According to optB86b-vdW on r2SCAN geometries, substitutional Co on the Nb site (Co_{Nb}) in NbSi₂ (space group P6₂22, no. 180) has a magnetic moment on the Co atom of 0 μB.
At the RPBE on r2SCAN geometries level, substitutional Co on the Ir site (Co_{Ir}) in IrO₂ (space group P4₂/mnm, no. 136) shows a magnetic moment on the Co atom of 2.47 μB.
At the RPBE on rescaled PBEsol geometries level, a foreign Co atom on the (111) crystal face of Ir (space group Fm3̄m, no. 225) (vicinal (332) face without reconstruction, 12.5 Å terraces separated by close-packed B ledges (triangular microfacets), one ledge-attached Co adatom per 8.1 Å of ledge) shows a magnetic moment on the Co atom of 2.0 μB.
At the RPBE on rescaled PBEsol geometries level, the solute Co on the (100) surface of Cu (space group Fm-3m) (unreconstructed, with the step along [011], on the vicinal (9 -1 1) surface with terraces 11.4 Å wide, one Co per 7.6 Å of step, with Co as an adatom on the terrace) shows a magnetic moment on the Co atom of 1.9 μB.
At the optB86b-vdW on r2SCAN geometries level, substitutional Co on the Ti site (Co_{Ti}) in TiSi (space group Pnma, no. 62) shows a magnetic moment on the Co atom of 0 μB.